DFT results

| crystal | system | method | remark | result |
|---|---|---|---|---|
| bare (111)-oriented iridium surface | Mg atom (in C5H5Mg; bonded to 5 C, and to 3 Ir of the surface) of reacted MgCp2 (split into C5H5Mg (on Ir) and C5H5 (on Ir)), surface coverage 0.98 nm⁻² | RPBE ΔSCF on r2SCAN+rVV10 geometries | not checked against measurements; other products may be lower | core-level Mg 2p3/2 binding-energy shift (relative to Mg bonded to 10 C in gaseous MgCp2, after adding the adsorbate-free surface's work function) -1.61 eV |
| bare MgO(100) | surface Mg atom (bonded to 5 O, and to F of the adsorbate; 2.2 Å below the adsorbate-free surface's top heavy atom; one of 2 alike) beside reacted hexafluorobutadiene (split into C4F5 (on Mg and O) and F (on Mg)), coverage 0.71 per nm² | r2SCAN ΔSCF on r2SCAN+rVV10 geometries | its lab check passed, but had no case like this; other products may be lower | core-level Mg 2p3/2 binding-energy shift (relative to the substrate's own line) 0.40 eV; initial-state part of the Mg 2p3/2 shift (relative to the substrate's own line) 0.34 eV; final-state (screening) part of the Mg 2p3/2 shift (relative to the substrate's own line) 0.06 eV |